crystal & system & functional & remark & ΔE vs. wurtzite film [meV per formula unit] \\
\hline
layered hexagonal (held flat) AlN with Hf on 6.25% of the cation sites and compensating vacancies on 2.08% of the cation sites & clamped to the wurtzite phase's (0001) plane at +2% biaxial strain, one quasi-random Al44Hf3N48 cell & HSE06 on r2SCAN+rVV10 geometries & not checked against measurements & 223.2 \\
Mg/Si co-substituted AlN in the layered hexagonal phase, kept flat, with cation-site fractions of 8.33% and 8.33%, respectively & pinned to the wurtzite polymorph's (0001) surface mesh, biaxial in-plane strain of +3%, cation disorder from a single Al$_{40}$Mg$_{4}$Si$_{4}$N$_{48}$ SQS & HSE06 on r2SCAN+rVV10 geometries & not checked against measurements & 208.4 \\
layered hexagonal (held flat) AlN with Ca on 8.33% of the cation sites and Zr on 8.33% of the cation sites & clamped to the wurtzite phase's (0001) plane at -2% biaxial strain, one quasi-random Al40Ca4Zr4N48 cell & DFT-r2SCAN & not checked against measurements & 508.0 \\
layered hexagonal (held flat) Al0.75Sc0.25N with O on 6.25% of the anion sites and compensating vacancies on 2.08% of the cation sites & clamped to the wurtzite phase's (0001) plane at -1% biaxial strain, one quasi-random Al35Sc12N45O3 cell & r2SCAN+rVV10 & not checked against measurements & 352.0 \\
Zn/Hf co-substituted GaN in the layered hexagonal phase, kept flat, with cation-site fractions of 16.7% and 16.7%, respectively & pinned to the wurtzite polymorph's (0001) surface mesh, biaxial in-plane strain of -2%, cation disorder from a single Ga$_{32}$Zn$_{8}$Hf$_{8}$N$_{48}$ SQS & r2SCAN+rVV10 & not checked against measurements & 474.7 \\